{"compound": "Si(100)-2×1 fully covered by Cl-Si-Si-Cl dimers", "system": "one impact of a neutral 25 eV Ar atom, incident along the normal, on a line that passes 1.91 Å from Si 1.2 Å below the top and 0.14 Å from Si 2.5 Å below the top, slab at 0 K, at the moment of the greatest force on the projectile", "method": "r²SCAN molecular dynamics", "remark": "the slab is thin for this impact; one trajectory, not a mean", "projectile depth below the topmost host atom (negative if above) [Å]": 1.11}
{"compound": "adsorbate-free Cu(111)", "system": "one impact of a neutral 5 eV H atom, at normal incidence, aiming point 0.1 Å from the highest Cu atom, line of incidence 0.10 Å from surface Cu and 1.36 Å from Cu at a depth of 2.1 Å, substrate at 0 K, depths relative to the highest substrate atom, positive into the substrate", "method": "r²SCAN molecular dynamics", "remark": "one trajectory, not a mean; leaves out the loss to the electrons, which may be larger", "projectile depth d(t = 0.3 fs) [Å]": -2.81, "projectile depth d(t = 2.2 fs) [Å]": -2.18, "projectile depth d(t = 4 fs) [Å]": -1.54, "projectile depth d(t = 6.2 fs) [Å]": -0.90, "projectile depth d(t = 6.5 fs) [Å]": -0.90, "projectile depth d(t = 8.5 fs) [Å]": -1.44}
{"compound": "adsorbate-free W(110)", "system": "one impact of a neutral 15 eV Ar atom, normal impact, in-plane distance from the aim point 0.87 Å for outermost-layer W and 0.84 Å for W at depth 2.1 Å, sample at 0 K, depths referenced to the topmost host atom, negative outward", "method": "r²SCAN molecular dynamics", "remark": "one trajectory, not a mean", "projectile depth d(t = 1.3 fs) [Å]": -4.19, "projectile depth d(t = 8.9 fs) [Å]": -3.54, "projectile depth d(t = 16.6 fs) [Å]": -2.89, "projectile depth d(t = 24.4 fs) [Å]": -2.24, "projectile depth d(t = 32.9 fs) [Å]": -1.61, "projectile depth d(t = 37 fs) [Å]": -1.41}
{"compound": "bare Pt(111)", "system": "one impact of a neutral 6.8 eV Xe atom, incident at 30° from the normal, on a line that passes 0.61 Å from Pt at the top and 0.42 Å from Pt 2.3 Å below the top, slab at 0 K, depths below the host's highest atom, negative above it", "method": "r²SCAN molecular dynamics", "remark": "one trajectory, not a mean", "projectile depth d(t = 1.3 fs) [Å]": -4.36, "projectile depth d(t = 24 fs) [Å]": -3.74, "projectile depth d(t = 44.4 fs) [Å]": -3.17, "projectile depth d(t = 65 fs) [Å]": -2.61, "projectile depth d(t = 86.6 fs) [Å]": -2.06, "projectile depth d(t = 113.2 fs) [Å]": -1.62}
{"compound": "bare monoclinic HfO2(-111)", "system": "one impact of a neutral 50 eV Ar atom, incident along the normal, on a line that passes 0.83 Å from O 1.0 Å below the top and 1.46 Å from Hf 1.5 Å below the top, slab at 0 K, depths below the host's highest atom, negative above it", "method": "r²SCAN molecular dynamics", "remark": "one trajectory, not a mean", "projectile depth d(t = 26.5 fs) [Å]": 0.69, "projectile depth d(t = 31.8 fs) [Å]": 0.97, "projectile depth d(t = 93.7 fs) [Å]": 2.69, "projectile depth d(t = 214.4 fs) [Å]": 1.00, "projectile depth d(t = 279.7 fs) [Å]": -0.44, "projectile depth d(t = 339.9 fs) [Å]": -2.82}
{"compound": "graphite(0001) surface", "system": "one impact of a neutral 14 eV Ar atom, incident angle 45° (0° = normal), undeflected path 1.90 Å from one C and 0.92 Å from a second, both in the top layer, sample at 0 K, depths referenced to the topmost host atom, negative outward", "method": "r²SCAN molecular dynamics", "remark": "one trajectory, not a mean", "projectile depth d(t = 1.3 fs) [Å]": -3.38, "projectile depth d(t = 9.2 fs) [Å]": -2.92, "projectile depth d(t = 17.2 fs) [Å]": -2.47, "projectile depth d(t = 25.5 fs) [Å]": -2.04, "projectile depth d(t = 35 fs) [Å]": -1.72, "projectile depth d(t = 46.4 fs) [Å]": -1.64}